Simulation summary

MgHgZn2S4 (I-42m, tetragonal); DFT (r2SCAN); formation energy per atom -0.94 eV atom⁻¹
TiPdAu2 (Pmmn); r2SCAN+DMFT at 600 K with a fixed double counting, paramagnetic; gap in the paramagnetic DMFT spectral function 0.0 eV; m*/m_band (DMFT) 1.26; DMFT electronic specific heat coefficient per formula unit 6.4 mJ/(mol K²); DMFT instantaneous local magnetic moment 1.627 μB; local magnetic moment at long times in dynamical mean-field theory 0.26 μB
Tl2Ag2ThSe4 (C2/m, monoclinic); DFT (r2SCAN); bulk modulus 35 GPa
Mg2SeS (P-4m2, tetragonal); DFT (r2SCAN); G-modulus 19 GPa; E-modulus 52 GPa
NaPtAlO4 (Imma, orthorhombic); r2SCAN+rVV10; bulk modulus 174 GPa
Na2Sr(SO4)2 (R-3m, rhombohedral); DFT (r2SCAN); density 3.42 g/cm³; formation energy with respect to competing phases 18 meV per atom; cohesive energy 4.67 eV atom⁻¹
Cd2SnO4 (Pbam), (010) surface; r2SCAN+rVV10; specific surface energy 1.33 J/m²
Mg2PtSi (P63/mmc, hexagonal); DFT (r2SCAN); formation energy per atom -0.66 eV atom⁻¹
sodium hexafluorophosphate (Fm-3m, cubic); r2SCAN+rVV10; G-modulus 12 GPa; E-modulus 32 GPa
Sr2CoRuO6 (C2/m, monoclinic); derived from the RPA on the spins' coupling (on r2SCAN+U's orbitals); absolute RPA energy difference between the ferromagnetic state and the lowest-energy competing magnetic order 55 meV per magnetic atom
Cs2SnO2 (P-1, triclinic); r2SCAN+rVV10; calculated Eg^dir 1.75 eV
LiSrP (P63/mmc, hexagonal); DFT (r2SCAN); G-modulus 40 GPa; E-modulus 93 GPa